substrate-free HfO<sub>2</sub> film with a thickness of 8 cation layers, cut parallel to the (001) plane of the polar Pca21 crystal, polar axis c, with 1 × (F⁻ added on the positive face and O replaced by F on the negative face) per 26 Å² cell | r²SCAN+rVV10 (remark: not checked against measurements) | surface energy σ (mean of both faces, relative to the crystal and free HF and H2O at 0 K): 1.38 J m⁻² | total energy referenced to the monoclinic (P21/c) bulk crystal and isolated HF and H<sub>2</sub>O at T = 0 K: 326.5 meV per cation | energy of the parent bulk crystal relative to the bulk monoclinic (P21/c) phase: 44.8 meV per cation | ΔE<sub>vac</sub> (P+ surface minus P− surface): -0.79 eV
freestanding ZrO<sub>2</sub> membrane with (100) faces and 7 cation layers, derived from the tetragonal P42/nmc polymorph, indexed on a 3.6 × 3.6 × 5.2 Å cell, bare | r²SCAN on r²SCAN+rVV10 geometries (remark: not checked against measurements) | surface energy σ (mean of both faces): 1.50 J m⁻² | ΔE vs. bulk monoclinic (P21/c): 578.6 meV per cation | energy of the parent bulk crystal relative to the bulk monoclinic (P21/c) phase: 79.8 meV per cation | absolute vacuum-level difference between the two surfaces: 0.01 eV
freestanding Hf<sub>0.5</sub>Zr<sub>0.5</sub>O<sub>2</sub> membrane with (112) faces and 8 cation layers, derived from the tetragonal P42/nmc polymorph, indexed on a 3.6 × 3.6 × 5.2 Å cell, Hf and Zr in alternate planes, with 3 × (O replaced by NH) on each face per 37 Å² cell | LDA on r²SCAN+rVV10 geometries (remark: not checked against measurements) | surface energy σ (mean of both faces, relative to the crystal and free NH3 and H2O at 0 K): 2.88 J m⁻² | total energy referenced to the monoclinic (P21/c) bulk crystal and isolated NH<sub>3</sub> and H<sub>2</sub>O at T = 0 K: 909.2 meV per cation | energy of the parent bulk crystal relative to the bulk monoclinic (P21/c) phase: 84.7 meV per cation